DFT results

crystal, system, theory, remark, "core-level C 1s binding energy (from the vacuum level of the adsorbate-free surface, calibrated to one measured line) [eV]"
"silanol-terminated SiO2 (α-cristobalite, (101) face) with 4.9 single ≡Si–OH sites per nm²", "C atom (in a molecule with no bond to the surface; bonded to 3 H and N; one of 8 alike) of intact adsorbed Zr(NMe2)4, surface concentration Γ = 0.61 nm⁻²", PBEsol ΔSCF on r2SCAN+rVV10 geometries, "its lab check passed, but had no case like this; at best metastable, as a reacted form is lower", 291.21